Simulation summary

According to HSE06 with spin-orbit coupling, YInSe₂ (R3̄m) has an offset of the lowest direct bandgap above the fundamental bandgap (HSE06 hybrid functional with spin–orbit interaction) of 0.88 eV and a decrease in the HSE06 bandgap on including SOC of 0.02 eV.
According to HSE06 with spin-orbit coupling, Ag2BeSiTe4 (I-4) has an offset of the lowest direct bandgap above the fundamental bandgap (HSE06 hybrid functional with spin–orbit interaction) of 0.15 eV and a decrease in the HSE06 bandgap on including SOC of 0.20 eV.
At the HSE06 with spin-orbit coupling level, BaCaSi (Pnma) shows an offset of the lowest direct bandgap above the fundamental bandgap (HSE06 hybrid functional with spin–orbit interaction) of 0.00 eV and a decrease in the HSE06 bandgap on including SOC of 0.00 eV.
According to HSE06 with spin-orbit coupling, AgIn₃As₂Te₂ (P4̄m2) has an offset of the lowest direct bandgap above the fundamental bandgap (HSE06 hybrid functional with spin–orbit interaction) of 0.00 eV and a decrease in the HSE06 bandgap on including SOC of 0.17 eV.
At the HSE06 with spin-orbit coupling level, BaInBi (P3m1) shows an offset of the lowest direct bandgap above the fundamental bandgap (HSE06 hybrid functional with spin–orbit interaction) of 0.02 eV and a decrease in the HSE06 bandgap on including SOC of 0.35 eV.
According to HSE06 with spin-orbit coupling, ordered Cd₀.₅Zn₀.₅SiP₂ (I4̄) has an offset of the lowest direct bandgap above the fundamental bandgap (HSE06 hybrid functional with spin–orbit interaction) of 0.00 eV and a decrease in the HSE06 bandgap on including SOC of 0.01 eV.
At the HSE06 with spin-orbit coupling level, HgCd3S4 (P-43m) shows an offset of the lowest direct bandgap above the fundamental bandgap (HSE06 hybrid functional with spin–orbit interaction) of 0.00 eV and a decrease in the HSE06 bandgap on including SOC of 0.02 eV.
According to HSE06 with spin-orbit coupling, Ag₂GeTe₂S (Cmc2₁) has an offset of the lowest direct bandgap above the fundamental bandgap (HSE06 hybrid functional with spin–orbit interaction) of 0.16 eV and a decrease in the HSE06 bandgap on including SOC of 0.06 eV.
According to HSE06 with spin-orbit coupling, ordered In₀.₇₅Ga₀.₂₅Sb (P4̄3m) has an offset of the lowest direct bandgap above the fundamental bandgap (HSE06 hybrid functional with spin–orbit interaction) of 0.00 eV and a decrease in the HSE06 bandgap on including SOC of 0.26 eV.
According to HSE06 with spin-orbit coupling, wurtzite indium arsenide (P6₃mc) has an offset of the lowest direct bandgap above the fundamental bandgap (HSE06 hybrid functional with spin–orbit interaction) of 0.00 eV and a decrease in the HSE06 bandgap on including SOC of 0.12 eV.
According to HSE06 with spin-orbit coupling, ordered CdTe₀.₇₅S₀.₂₅ (Pmm2) has an offset of the lowest direct bandgap above the fundamental bandgap (HSE06 hybrid functional with spin–orbit interaction) of 0.00 eV and a decrease in the HSE06 bandgap on including SOC of 0.21 eV.
According to HSE06 with spin-orbit coupling, Ga₄SnSb₂Te (I4̄2m) has an offset of the lowest direct bandgap above the fundamental bandgap (HSE06 hybrid functional with spin–orbit interaction) of 0.00 eV and a decrease in the HSE06 bandgap on including SOC of 0.23 eV.
According to HSE06 with spin-orbit coupling, Tl2CdGeS4 (I-42m) has an offset of the lowest direct bandgap above the fundamental bandgap (HSE06 hybrid functional with spin–orbit interaction) of 0.00 eV and a decrease in the HSE06 bandgap on including SOC of 0.22 eV.
At the HSE06 with spin-orbit coupling level, Sr₂MgBi₂ (Cmc2₁) shows an offset of the lowest direct bandgap above the fundamental bandgap (HSE06 hybrid functional with spin–orbit interaction) of 0.00 eV and a decrease in the HSE06 bandgap on including SOC of 0.54 eV.
At the HSE06 with spin-orbit coupling level, NaNbS₂ (P6₃/mmc) shows an offset of the lowest direct bandgap above the fundamental bandgap (HSE06 hybrid functional with spin–orbit interaction) of 0.61 eV and a decrease in the HSE06 bandgap on including SOC of 0.00 eV.
At the HSE06 with spin-orbit coupling level, chalcopyrite AgInSe2 (I-42d) shows an offset of the lowest direct bandgap above the fundamental bandgap (HSE06 hybrid functional with spin–orbit interaction) of 0.00 eV and a decrease in the HSE06 bandgap on including SOC of 0.07 eV.
At the HSE06 with spin-orbit coupling level, AgZnGaSe₃ (I4̄2d) shows an offset of the lowest direct bandgap above the fundamental bandgap (HSE06 hybrid functional with spin–orbit interaction) of 0.00 eV and a decrease in the HSE06 bandgap on including SOC of 0.08 eV.
At the HSE06 with spin-orbit coupling level, tetragonal germanium dioxide shows an offset of the lowest direct bandgap above the fundamental bandgap (HSE06 hybrid functional with spin–orbit interaction) of 0.00 eV and a decrease in the HSE06 bandgap on including SOC of 0.00 eV.
According to HSE06 with spin-orbit coupling, HfTi₂O₆ (C2/m) has an offset of the lowest direct bandgap above the fundamental bandgap (HSE06 hybrid functional with spin–orbit interaction) of 0.19 eV and a decrease in the HSE06 bandgap on including SOC of 0.00 eV.
At the HSE06 with spin-orbit coupling level, Ba2Sr(AsO4)2 (R-3m) shows an offset of the lowest direct bandgap above the fundamental bandgap (HSE06 hybrid functional with spin–orbit interaction) of 0.21 eV and a decrease in the HSE06 bandgap on including SOC of 0.01 eV.
At the HSE06 with spin-orbit coupling level, Bi₃AsTe₆ (R3m) shows an offset of the lowest direct bandgap above the fundamental bandgap (HSE06 hybrid functional with spin–orbit interaction) of 0.08 eV and a decrease in the HSE06 bandgap on including SOC of 0.58 eV.
According to HSE06 with spin-orbit coupling, monocalcium aluminate (CaAl₂O₄) (P2₁/m) has an offset of the lowest direct bandgap above the fundamental bandgap (HSE06 hybrid functional with spin–orbit interaction) of 0.00 eV and a decrease in the HSE06 bandgap on including SOC of 0.00 eV.
At the HSE06 with spin-orbit coupling level, AuAlS₂ (P3m1) shows an offset of the lowest direct bandgap above the fundamental bandgap (HSE06 hybrid functional with spin–orbit interaction) of 0.28 eV and a decrease in the HSE06 bandgap on including SOC of 0.12 eV.
At the HSE06 with spin-orbit coupling level, ordered Ge₀.₅Si₀.₅S₂ (I4̄) shows an offset of the lowest direct bandgap above the fundamental bandgap (HSE06 hybrid functional with spin–orbit interaction) of 0.34 eV and a decrease in the HSE06 bandgap on including SOC of 0.01 eV.